Calculated properties

cubic BaSn4Sr (space group F-43m) was studied in r2SCAN meta-GGA, where its plasma frequency ωp equals 1.14 eV, its square root of the mean-square Fermi velocity equals 5.47 ×10⁵ m/s and its interconnect figure of merit ρλ equals 219 ×10⁻¹⁶ Ω m². monoclinic O7P2Rb2Sr (space group C2/c) was studied in r2SCAN meta-GGA, where its modulus of rigidity (G) equals 23.1 GPa, its modulus of elasticity equals 59.3 GPa, its Poisson's coefficient ν equals 0.29, its D_calc equals 3.68 g/cm³, its hydrostatic bulk modulus equals 45.9 GPa and its universal anisotropy index A^U equals 0.54. orthorhombic C8H6ClNO2 (space group P212121) was studied in r2SCAN+rVV10, where its formation energy equals -0.2 eV atom⁻¹. MgHfRuIr (space group F-43m) was studied in r2SCAN meta-GGA, where its modulus of rigidity (G) equals 88.1 GPa, its modulus of elasticity equals 228 GPa, its Poisson's coefficient ν equals 0.30, its D_calc equals 13 g/cm³, its hydrostatic bulk modulus equals 187 GPa and its universal anisotropy index A^U equals 0.00.